crystal & space group & functional & band gap by HSE06 [eV] \\
\hline
PdPtF6 & R-3, #148 & HSE06 & 3.16 \\
EuF2 & P4/nmm & HSE06 & 2.70 \\
K6Ni5Mn6O23 & P1, #1 & HSE06 & 2.36 \\
K2FeO3 & Cmcm, #63 & HSE06 & 1.84 \\
Cr3O4 & Immm & HSE06 & 0.54 \\
Na13Ni7O20 & P1, #1 & HSE06 & 1.86 \\
Ba2CoFeO6 & R-3m, #166 & HSE06 & 1.61 \\
CoRuCl6 & R3, #146 & HSE06 & 1.43 \\
CoVO3F & P21/m, #11 & HSE06 & 3.15 \\
CuNiCr4S8 & F-43m, #216 & HSE06 & 0.00 \\
Ca2Ni3F12 & R-3, #148 & HSE06 & 2.29 \\
BaPbCu2O4 & I4mm & HSE06 & 1.52 \\